Simulation summary

Task: estimate the optB88-vdW on rev-vdW-DF2 geometries result for an ordered monolayer of the alkyne C6H10 (R-C≡CH → RCC* + ½ H2, R = butyl) on bare Cu(100) (3.94 molecules per nm², 1 per cell) (remark: not checked against measurements; noisy by about 0.05 eV).
Answer: WF of the uncoated surface 4.86 eV